crystal; system; theory; shortest bismuth–hydroxide bond length [Å]; maximum Bi–OH bond distance [Å]
[Bi(OH)₄]⁻ anion in water; disphenoidal, singlet; B3LYP-D4/C-PCM with no outer waters; 2.168; 2.313